Computed values

- Cr (110)/Ta$_2$O$_5$ (111) interface: r²SCAN+rVV10 with HSE06 band edges n-type Schottky barrier 0.733 eV
- Im-3m Fe(110) on Fm-3m SrO(100): r²SCAN+rVV10 with HSE06 band edges (remark: this method failed a lab check: a barrier's change between two metals on one substrate) n-type Schottky barrier 1.63 eV, p-type Schottky barrier 3.15 eV
- film of Pt (100) (Fm$\bar{3}$m) on B$_4$C (010) (Cm): r²SCAN+rVV10 shortest nearest-neighbour distance across the interface 1.99 Å
- P21/m MoTe2(001) on P63mc AlN(0001)A: r²SCAN+rVV10 (remark: this method failed a lab check: work of separation) work of separation (WoS) 1.06 J m-2
- W$_2$ReC$_3$ (P$\bar{6}$m2, no. 187): r2SCAN magnetic moment 0.0 μB/atom
- Fm-3m SrF2(110) on R-3 CaSnO3(10-14): r²SCAN+rVV10 with HSE06 band edges valence band offset ΔE$_v$ (positive if lower in the substrate) -2.17 eV, conduction band offset ΔE$_c$ (positive if lower in the substrate) 2.09 eV
- Ru (10$\bar{1}$0) (P6$_3$/mmc) contact to HfO$_2$ (10$\bar{1}$) (P2$_1$/c): r²SCAN+rVV10 with HSE06 band edges (remark: this method failed a lab check: a barrier's change between two metals on one substrate) n-type Schottky barrier 2.24 eV, p-type Schottky barrier 3.42 eV
- P4/mmm TiAl(101) on P63mc AlN(11-20): r²SCAN+rVV10 (remark: this method failed a lab check: work of separation) work of separation (WoS) 2.28 J m-2
- film of In (101) (I4/mmm) on WS$_2$ (0001) (P6$_3$/mmc): r²SCAN+rVV10 shortest nearest-neighbour distance across the interface 3.14 Å, interface dipole -0.435 eV
- InP/In$_{0.5}$Ga$_{0.5}$P$_{0.625}$Sb$_{0.375}$ interface on a (001) InP substrate: HSE06+SOC conduction band offset ΔE$_c$ (positive if lower in the first layer) 0.162 eV, valence band offset ΔE$_v$ (positive if lower in the second layer) -0.596 eV, calculated band gap of the first layer 1.38 eV, calculated band gap of the second layer 0.950 eV
- Fm-3m NaCl(100) on P42/nmc HfO2(100), fit 2: r²SCAN+rVV10 work of separation (WoS) 0.656 J m-2, shortest nearest-neighbour distance across the interface 2.22 Å, interface dipole -0.144 eV
- CaGe0.5Zr0.5O3/PbTiO3 interface on a (001) CaGe0.5Zr0.5O3 substrate: a dielectric-dependent hybrid+SOC (remark: this method failed a lab check: barrier for electrons) conduction band offset ΔE$_c$ (positive if lower in the first layer) -2.49 eV
- Pd$_3$Hf/a-Al$_2$O$_3$ stack: r²SCAN with HSE06 band edges (remark: a learned potential made the glass; doubtful) p-type Schottky barrier 3.98 eV
- film of IrO$_2$ (100) (P4$_2$/mnm) on CaI$_2$ (0001) (P$\bar{3}$m1): r²SCAN+rVV10 (remark: this method failed a lab check: work of separation) work of separation (WoS) 0.217 J m-2
- NiF$_2$ (100) (P4$_2$/mnm) grown on MnF$_2$ (101) (P4$_2$/mnm): r²SCAN+rVV10 with HSE06 band edges valence band offset ΔE$_v$ (positive if lower in the substrate) -1.38 eV, conduction band offset ΔE$_c$ (positive if lower in the substrate) -0.207 eV
- film of Pt (111) (Fm$\bar{3}$m) on BeSe (110) (F$\bar{4}$3m), fit 2: r²SCAN+rVV10 shortest nearest-neighbour distance across the interface 2.22 Å, interface dipole 1.02 eV
- 1L-ZrSe$_2$/1L-WS$_2$: r²SCAN+rVV10 with HSE06 band edges conduction band offset ΔE$_c$ (positive if lower in the bottom layer) -1.09 eV
- film of CaO (100) (Fm$\bar{3}$m) on Rb$_2$PtS$_2$ (001) (Immm): r²SCAN+rVV10 work of separation (WoS) 0.333 J m-2, shortest nearest-neighbour distance across the interface 2.75 Å, interface dipole 1.26 eV
- Ir3Hf on amorphous Al2O3: r2SCAN (remark: a learned potential made the glass) electrode work function (WF) after interface cleavage 4.18 eV, unrelaxed W$_{sep}$ 2.30 J m-2
- film of CaO$_2$H$_2$ (0001) (P$\bar{3}$m1) on MgO (100) (Fm$\bar{3}$m): r²SCAN+rVV10 work of separation (WoS) 0.715 J m-2, shortest nearest-neighbour distance across the interface 1.61 Å, interface dipole -1.27 eV
- GaAs (110) (F$\bar{4}$3m) grown on Ba$_3$As$_{14}$ (010) (P2$_1$/c), fit 2: r²SCAN+rVV10 with HSE06 band edges valence band offset ΔE$_v$ (positive if lower in the substrate) 0.921 eV, conduction band offset ΔE$_c$ (positive if lower in the substrate) 0.468 eV
- film of NaBr (100) (Fm$\bar{3}$m) on SrBi$_2$O$_4$ (100) (C2/m): r²SCAN+rVV10 work of separation (WoS) 0.252 J m-2, shortest nearest-neighbour distance across the interface 2.64 Å, interface dipole 0.590 eV
- Nb$_2$Se (100) (C2/m) contact to ZnS (110) (F$\bar{4}$3m): r²SCAN+rVV10 with HSE06 band edges (remark: this method failed a lab check: a barrier's change between two metals on one substrate) n-type Schottky barrier 1.40 eV, p-type Schottky barrier 2.00 eV
- Mn$_5$B$_6$ (Cmmm, no. 65): r2SCAN B$_0$ 242 GPa